Simulation summary

In2CrBr4 (Cmce) was studied in r2SCAN+rVV10 fit to orders, where its width of the magnon spectrum from mapping the energies of magnetic orders onto a spin model equals 186 meV and its Curie-Weiss temperature from energy mapping equals 721 K.